{"formula": "Cs2LiCmI6", "sg": "Fm-3m", "xc": "r2SCAN+rVV10", "heat of formation [eV atom⁻¹]": -1.63}
{"formula": "tetragonal intermetallic LaGdIn6", "sg": "P4/mmm", "xc": "DFT (r2SCAN)", "La 5d partial density of states at the Fermi level per eV per La atom": 0.60, "La 4f partial density of states at the Fermi level per eV per La atom": 0.16, "Gd 5d partial density of states at the Fermi level per eV per Gd atom": 0.66, "Gd 4f partial density of states at the Fermi level per eV per Gd atom": 0.076, "In 5s partial density of states at the Fermi level per eV per In atom": 0.11, "In 5p partial density of states at the Fermi level per eV per In atom": 0.31}
{"formula": "tetragonal Ce2CrIrP2O2", "sg": "P-4m2", "xc": "DFT (r2SCAN)", "mean atomic volume [Å³/atom]": 16.2}
{"formula": "tetragonal intermetallic ScMg2Au", "sg": "P4mm", "xc": "DFT (r2SCAN)", "bare Drude plasma energy [eV]": 4.74, "lowest plasmon frequency [eV]": 11.79, "localized surface plasmon resonance quality factor −ε1/ε2 at 633 nm": 0.61, "percentage of solar radiation absorbed by an opaque slab [%]": 36, "visible light transmittance of a 10 nm film [%]": 27, "bandwidth of hyperbolic dispersion [eV]": 0.00}